Within HSE06 + SOC, the Al0.1875Ga0.8125As0.625Sb0.375/Al0.125Ga0.875As0.5Sb0.5 interface, pseudomorphic on InP(001) is found to have a valence band offset of the first layer with respect to the second layer of -0.0452 eV and a calculated Eg(first layer) of 0.893 eV.